Within hybrid DFT (HSE06), O vacancy with 2 added H atoms near the amorphous SiO2/amorphous InGaZnO4 interface (d_int = 5.6 Å (in a-SiO2, from interface #1)) (remark: one site in one model; one charge is only metastable; this method missed its lab check) is found to have a transition level above valence band of amorphous InGaZnO4 (+2/+1) of 4.55 eV, a transition level above valence band of amorphous InGaZnO4 (+2/0) of 3.75 eV and a transition level above valence band of amorphous InGaZnO4 (+1/0) of 2.94 eV.

Within TASK, an O vacancy near the interface of amorphous Al2O3 on amorphous InGaZnO4 (6.4 Å into the amorphous InGaZnO4 from interface 1, at a site bonded to 2 In + 2 Zn) (remark: one site in one model; one charge is only metastable; the glass itself may hold the carrier; the defect moves or rebonds away from this site; not converged with the cell's size; a lower structure may be missing; the same calculation in HSE06 missed its lab check) is found to have a transition level above valence band of amorphous InGaZnO4 (+2/+1) of 3.26 eV.